Simulation summary

Formula; Case; Theory; Remark; Result
Cl-doped 2H-MoSe2 (P63/mmc) with 2.08% of Se sites substituted (6.7×10²⁰ cm⁻³); bulk layered crystal, periodic array of neutral dopants, at the undoped r2SCAN+rVV10 lattice, site symmetry 3m; r2SCAN+rVV10; "not checked against measurements; the moment in the relaxation may come from a coarse k-mesh"; net magnetic moment per dopant 0.10 μ_B
ionizing collision of an electron with a free IrH3 molecule producing IrH2 + H⁺ + 2e; -; B2GP-PLYP-D3(BJ)//ωB97X-D3(BJ); not checked against measurements; Eth (thermochemical, 0 K) 16.71 eV
the gas-phase dissociation GeHF2⁺ → GeHF⁺ + F; -; ωB97M-V//ωB97X-D3(BJ); not checked against measurements; dissociation energy D_0 4.54 eV
bare β-Si3N4(0001); "surface N atom (bonded to N and 2 Si; 0.1 Å below the adsorbate-free surface's top heavy atom) beside reacted O3 (split into O (on Si) and O2 (on N and Si)), coverage 0.67 per nm²"; r2SCAN+rVV10; "the surface is metastable, as it has a lower form; other products may be lower"; "bond length d(N-N) 1.27 angstrom; d_min(N–Si) 1.85 angstrom; distance from N to its farthest bonded Si neighbor 2.18 angstrom"